{"compound": "2×1-reconstructed Si(001) with all other surface sites terminated by H", "system": "reaction Si2Cl6(g) → Si2Cl5* + Cl* (dissociative adsorption) at the two atoms of one dimer (bare Si and bare Si), 2.36 nm² cell", "method": "transition-state theory on HSE06-D3(BJ)//r²SCAN+rVV10", "remark": "r2SCAN+rVV10 missed its lab check on barriers", "log10 of the rate constant of crossing the barrier in s⁻¹ (from the adsorbed state, 800 °C)": 11.0, "log10 of the rate constant of crossing the barrier in s⁻¹ (from the adsorbed state, 1000 °C)": 11.1}
{"compound": "a-SiO2 (4.1 Si-CH3/nm²)", "system": "etch step (*O)2Si(CH3)2 + HF(g) + NH3(g) → (*O)2SiF(CH3) + CH4(g) + NH3(g) (HF replacing CH3, with NH3 as the proton's relay), at the Si that starts bonded to O at 1.64, O at 1.65, C at 1.84 and C at 1.85 Å, whose 1.84 Å bond breaks, 1.45 nm² cell", "method": "transition-state theory on r²SCAN+rVV10", "remark": "this method missed its lab check on barriers; a higher saddle may lie on the way; may include the release of crowding strain; one patch of a glass that a learned potential made; one site of one small amorphous model", "log10 of the rate constant of crossing the barrier in s⁻¹ (from the adsorbed state, 25 °C)": -12.2, "log10 of the rate constant of crossing the barrier in s⁻¹ (from the adsorbed state, 250 °C)": -2.3, "log10 of the rate constant of crossing the barrier in s⁻¹ (from the adsorbed state, 600 °C)": 3.0}